| formula | space group | system | method | remark | ¹H HFC A<sub>xx</sub> (principal value of smallest magnitude) [MHz] | middle principal ¹H HFC value by magnitude [MHz] | ¹H A-tensor principal component of greatest magnitude [MHz] |
|---|---|---|---|---|---|---|---|
| HfZrO4 | Pc | Y on Hf's site next to interstitial H, polar orthorhombic phase, Hf and Zr in alternate (001) planes, charge -1, spin 1/2, about C1 symmetry, nucleus: H with 1 O at 1.02 Å, 1 Y at 2.41 Å, 1 Hf at 2.42 Å and 1 Zr at 2.57 Å, part of the defect, 2.57 Å from the atom with the most spin | HSE06 | this charge is never the stable one | 5.57 | 8.22 | 65.9 |
| HfO2 | Pca21 | La on Hf's site next to interstitial H, charge +1, spin 1/2, about C1 symmetry, nucleus: H with 1 O at 0.97 Å, 2 Hf at 2.40 to 2.43 Å and 1 La at 2.87 Å, part of the defect, 3.94 Å from the atom with the most spin | HSE06 | a lower, rearranged state exists; the electron may be partly the host's own | -0.86 | -1.35 | 1.53 |